First-principles data

When Ru4PtGa5 (space group P4/mmm) is calculated with PET-MAD-S 1.6 (machine-learned potential), the lowest optical phonon frequency at Γ (imaginary shown as negative) is 49.52 cm-1.

We ran SevenNet-l3i5 (machine-learned potential) on Mg3Cu2O5 (space group Immm) and found that its lowest optical phonon frequency at Γ (imaginary shown as negative) is -184.3 cm-1.

We ran PBEsol on Zr2CuAl (space group P4/mmm) and found that its lowest optical phonon frequency at Γ (imaginary shown as negative) is 121.9 cm-1.

When Ti2NbGa2 (space group P4/mbm) is calculated with PET-OMat-S (machine-learned potential), the lowest optical phonon frequency at Γ (imaginary shown as negative) is 100.8 cm-1.

When Ru3CuZn4 (space group Cmcm) is calculated with PET-OMat-S (machine-learned potential), the lowest optical phonon frequency at Γ (imaginary shown as negative) is -33.92 cm-1.

When LaBiGeN2O2 (space group P3m1) is calculated with MACE-MPA-0 (machine-learned potential), the lowest optical phonon frequency at Γ (imaginary shown as negative) is 54.85 cm-1.

We ran PET-MAD-S 1.6+D3(BJ) (machine-learned potential) on C36H30N4 (space group P-1) (remark: doubtful: the cell isn't fully relaxed) and found that its lowest optical phonon frequency at Γ (imaginary shown as negative) is 43.08 cm-1.

When Fe4CoSn2 (space group R-3m) is calculated with MACE-MPA-0 (machine-learned potential), the lowest optical phonon frequency at Γ (imaginary shown as negative) is 97.28 cm-1.

When Nb2CoNi3 (space group Cmmm) is calculated with PET-OMat-S (machine-learned potential), the lowest optical phonon frequency at Γ (imaginary shown as negative) is 122.2 cm-1.

When ZnIn2GeAs4 (space group I-42m) is calculated with PET-OMat-S (machine-learned potential), the lowest optical phonon frequency at Γ (imaginary shown as negative) is 59.18 cm-1.

When cubic perovskite BaTiO3 is calculated with r²SCAN+D3(BJ)-ATM, the lowest optical phonon frequency at Γ (imaginary shown as negative) is -213.1 cm-1, the average electronic part of the relative permittivity is 6.034, the directionally averaged long-wavelength refractive index is 2.456 and the refractive index difference ne − no is 0.000. In experiments on it, the refractive index is 2.42 (cubic, mean index). In experiments on BaTiO3 (P4mm), the electronic permittivity is 5.8 (square of refractive index) and the size of the birefringence is 0.097 (single crystal, at 450 nm).

When Ti6NiS2 (space group P-62m) is calculated with PET-OMat-S (machine-learned potential), the lowest optical phonon frequency at Γ (imaginary shown as negative) is 138.0 cm-1.

We ran MACE-MPA-0 (machine-learned potential) on Bi2RuTiO6 (space group R-3m) and found that its lowest optical phonon frequency at Γ (imaginary shown as negative) is -176.7 cm-1.

We ran SevenNet-l3i5 (machine-learned potential) on Mg3Ag2P2Te (space group P4/mmm) and found that its lowest optical phonon frequency at Γ (imaginary shown as negative) is -103.6 cm-1.

We ran AM05 on Ti2InAl (space group P4/mmm) and found that its lowest optical phonon frequency at Γ (imaginary shown as negative) is 117.5 cm-1.

When HfVCr2N2 (space group Amm2) is calculated with MACE-MPA-0 (machine-learned potential), the lowest optical phonon frequency at Γ (imaginary shown as negative) is -36.24 cm-1.

When Mg2NiAg (space group Fm-3m) is calculated with MACE-MPA-0 (machine-learned potential), the lowest optical phonon frequency at Γ (imaginary shown as negative) is 95.73 cm-1.

When CoNi2Sn (space group P4/mmm) is calculated with PET-OMat-S (machine-learned potential), the lowest optical phonon frequency at Γ (imaginary shown as negative) is 131.3 cm-1.

We ran PET-MAD-S 1.6 (machine-learned potential) on CaAg4P2 (space group R-3m) and found that its lowest optical phonon frequency at Γ (imaginary shown as negative) is 54.46 cm-1.

When K2AcBiSe4 (space group P2/m) is calculated with PET-MAD-S 1.6 (machine-learned potential), the lowest optical phonon frequency at Γ (imaginary shown as negative) is 14.42 cm-1.

When Ru8Ge (space group I4/mmm) is calculated with PET-OMat-S (machine-learned potential), the lowest optical phonon frequency at Γ (imaginary shown as negative) is 119.2 cm-1.

We ran r²SCAN+D3(BJ) on anti-CdCl2-type Cs2O (space group R-3m) (-1.5% biaxial strain in the (0001) plane) and found that its lowest optical phonon frequency at Γ (imaginary shown as negative) is 54.54 cm-1.

We ran PET-OMat-S (machine-learned potential) on Hf4FeCuP2 (space group Pm) and found that its lowest optical phonon frequency at Γ (imaginary shown as negative) is 93.47 cm-1.

When MnCo3Fe2Ni2 (space group P-4m2) is calculated with r2SCAN (remark: not the ground state; doubtful), the lowest optical phonon frequency at Γ (imaginary shown as negative) is 124.6 cm-1.